First-principles data

OsP$_{3}$O$_{9}$ [#2] was studied in r2SCAN meta-GGA, where its SOC-corrected cohesive energy equals 5.26 eV/atom.
Na4Y3PuSe8 [R-3m] was studied in r2SCAN+rVV10, where its NN Y–Se separation equals 2.87 Å, its NN Pu–Se separation equals 2.91 Å and its NN Na–Se separation equals 2.98 Å.
Within r2SCAN meta-GGA, Mg$_{6}$Ni$_{2}$Sn [#71] is found to have a hyperbolic spectral bandwidth Δ(ħω) of 0.00 eV and an average interband ε₂ between 800 and 2500 nm of 46.
Ni$_{3}$Pt$_{3}$Ga$_{2}$ [#47] was studied in r2SCAN meta-GGA, where its shear modulus of elasticity equals 89.6 GPa, its Young's modulus E equals 236 GPa, its Poisson's ratio equals 0.32, its calculated density equals 14.2 g/cc, its bulk modulus (K) equals 216 GPa and its elastic anisotropy (universal index) equals 0.41.